At the HSE06 (relaxed in HSE06) + transition-state theory with r2SCAN prefactors level, interstitial hydrogen in amorphous indium tungsten oxide (In:W = 14:1) (realization no. 2 of the 156-atom cell) (remark: a learned potential made the glass; the activation energy is too high, to judge by measurements on In-Ga-Zn oxides) shows a log10 of the defect diffusion coefficient in cm²/s for charge state +1 at 100 °C of -14.4, a log10 of the defect diffusion coefficient in cm²/s for charge state +1 at 200 °C of -11.6, a log10 of the defect diffusion coefficient in cm²/s for charge state +1 at 300 °C of -9.8 and a log10 of the defect diffusion coefficient in cm²/s for charge state +1 at 400 °C of -8.5.
According to HISS + transition-state theory with r2SCAN prefactors, O-site vacancy in amorphous quaternary In–Ga–Zn–O, In:Ga:Zn = 3:1:2 (realization no. 7 of the 168-atom cell) (remark: a learned potential made the glass; not checked against measurements) has a log10 of the defect diffusion coefficient in cm²/s for charge state +2 at 100 °C of -26.9.
At the HISS + transition-state theory with r2SCAN prefactors level, vacant O site in amorphous In–Ga oxide (In:Ga = 3:1) (realization no. 5 of the 180-atom cell) (remark: a learned potential made the glass; not checked against measurements; corrected for the glass's own relaxation) shows a log10 of the defect diffusion coefficient in cm²/s for charge state +2 at 100 °C of -22.8, a log10 of the defect diffusion coefficient in cm²/s for charge state +2 at 200 °C of -18.1, a log10 of the defect diffusion coefficient in cm²/s for charge state +2 at 300 °C of -15.1 and a log10 of the defect diffusion coefficient in cm²/s for charge state +2 at 400 °C of -13.1.
At the HSE06 (relaxed in HSE06) + transition-state theory with r2SCAN prefactors level, interstitial H in amorphous In-Ga-Zn oxide (In:Ga:Zn = 2:2:1) (168-atom sample no. 7) (remark: a learned potential made the glass; the activation energy is too high, to judge by measurements) shows a log10 of the defect diffusion coefficient in cm²/s for charge state +1 at 100 °C of -15.5, a log10 of the defect diffusion coefficient in cm²/s for charge state +1 at 200 °C of -12.5, a log10 of the defect diffusion coefficient in cm²/s for charge state +1 at 300 °C of -10.7 and a log10 of the defect diffusion coefficient in cm²/s for charge state +1 at 400 °C of -9.4.